Task: estimate the OFR2 result for Ti2Mo2N3 [I4/mmm].
Answer: ΔHf -1.26 eV per atom

Q: What does PET-OMat-S (machine-learned potential) give for YSc5Se3S3 [Cm]?
A: The G_VRH is 51.73 GPa, the VRH-averaged elastic modulus E is 129.5 GPa, the highest phonon frequency at q = 0 for the cell used in the calculation is 342.6 cm⁻¹, the mixing energy relative to Sc2SeS and Y2SeS in the R3m structure is 16.97 meV atom⁻¹, the Poisson's ratio νH in the Hill approximation is 0.252 and the longitudinal sound velocity vl (polycrystalline) is 5.880 km/s.

Q: What does HSE06 give for BeZnGe2P2As2 [P1]?
A: The mean interatomic distance between zinc and its 4 nearest neighbouring atoms is 2.397 angstrom.

Q: What does vdW-DF2 give for HfWS2Te2 [P-6m2] (remark: without LO-TO splitting)?
A: The highest phonon wavenumber at q = 0 (without LO–TO splitting) is 352 cm⁻¹.